First-principles data

r2SCAN meta-GGA predicts that interstitial C in amorphous GeO2 (mean over sites, Fermi level at the valence band's top, against graphite) (remark: the same calculation in HSE06 failed its lab check; a learned potential made the glass) has a ΔHf of the defect, charge state 0 of 2.28 eV and a ΔHf of the defect, charge state -1 of 6.33 eV. r2SCAN meta-GGA gives interstitial Ag in amorphous In2O3 (mean over sites, Fermi level at the valence band's top, against fcc Ag) (remark: the same calculation in HSE06 failed its lab check; a learned potential made the glass) a ΔHf of the defect, charge state +2 of -0.33 eV and a ΔHf of the defect, charge state +1 of -0.10 eV. r2SCAN meta-GGA predicts that interstitial Ag in amorphous Si3N4 (mean over sites, Fermi level at the valence band's top, against fcc Ag) (remark: the same calculation in HSE06 failed its lab check in oxides; a learned potential made the glass) has a ΔHf of the defect, charge state +3 of 1.63 eV.